Computed values

We ran GGA-PBE on hexagonal Ni₃Hf₂Si (#194) and found that its average volume per atom is 13.9 Å^3/atom.

We ran mBJ on triclinic ZnMg₃Ge₂Si₂N₈ (#1) and found that its hole effective mass (harmonic mean over directions) is 1.838 m₀.

When NbZrTi2Si8 (Amm2) is calculated with r²SCAN, the average volume per atom is 15.0 Å^3/atom.

We ran PET-OMat-S (machine-learned potential) on tetragonal NiCo₅Ti₄ (#123) (+0.8% uniaxial strain along [100]) and found that its energy relative to the unstrained structure is 0.221 meV atom⁻¹ and its tension-positive uniaxial stress is 0.687 GPa.